Computed values

[r2SCAN molecular dynamics] Si(100)-(2×1), with one Br on each dimer atom, one impact of a neutral 15 eV Ar atom, incident along the normal, aimed at a point 0.1 Å from the highest atom, which is Br, on a line that passes 0.10 Å from Br 2.1 Å above the top and 0.70 Å from Si at the top, slab at 0 K, depths below the host's highest atom, negative above it (remark: one trajectory, not a mean): ΔE_pot at 1.3 fs = -0.01 eV, ΔE_pot at 8.9 fs = 0.03 eV, ΔE_pot at 16.6 fs = 0.64 eV, ΔE_pot at 24.8 fs = 4.92 eV, ΔE_pot at 33 fs = 10.77 eV, ΔE_pot at 48.1 fs = 2.83 eV
[r2SCAN molecular dynamics] bare W(100), one impact of a neutral 15 eV He atom, incident along the normal, on a line that passes 1.46 Å from W at the top and 1.59 Å from W at the top, slab at 0 K, depths below the host's highest atom, negative above it (remark: one trajectory, not a mean): ΔE_pot at 126.9 fs = 3.71 eV, ΔE_pot at 168.9 fs = 3.76 eV
[r2SCAN molecular dynamics] graphite(0001), one impact of a neutral 14 eV Ar atom, incident at 45° from the normal, on a line that passes 1.42 Å from C at the top and 0.43 Å from C at the top, slab at 0 K, depths below the host's highest atom, negative above it (remark: one trajectory, not a mean): ΔE_pot at 47.4 fs = 4.82 eV, ΔE_pot at 59.7 fs = 4.75 eV, ΔE_pot at 71.8 fs = 4.40 eV, ΔE_pot at 83.9 fs = 4.10 eV, ΔE_pot at 107.9 fs = 4.68 eV, ΔE_pot at 119.9 fs = 4.44 eV